Compound  Symmetry  Theory  Energy above the ground-state hull [meV/atom]  Energy of cohesion [eV per atom]  Theoretical density [g cm⁻³]  Formation energy E_f calculated with spin–orbit coupling (SOC) [eV per atom]
Tl₃Mn₂PaSe₆  C2/m  r2SCAN+rVV10  0.0  4.05  7.57  -0.934